formula; case; theory; remark; onset of the O K-edge absorption (where the cross-section reaches 0.25 Mb) [eV]; centroid of the O K-edge absorption (over 528 to 548 eV) [eV]; peak energy of the O K-edge absorption (1st of 3 peaks) [eV]; peak energy of the O K-edge absorption (2nd of 3 peaks) [eV]; peak energy of the O K-edge absorption (3rd of 3 peaks) [eV]
amorphous InGaZnO4; "O atom (neighbours Ga at 1.93 Å (which has 4 O), In at 2.16 Å (5 O), In at 2.17 Å (6 O), In at 2.34 Å (6 O); 2.5 Å from the defect) at an O vacancy (charge 0; the missing O was bonded to 3 In and 1 Ga; nearest metals In at 1.8 Å, In at 2.0 Å, In at 2.2 Å, Ga at 2.4 Å and Ga at 3.3 Å), 1 eV broadening, energy scale calibrated to ZnO's measured peak"; LAK with a full core hole on r2SCAN geometries; "such values missed their lab check; a learned potential made the glass"; 531.87; 538.47; 534.2; 538.3; 540.3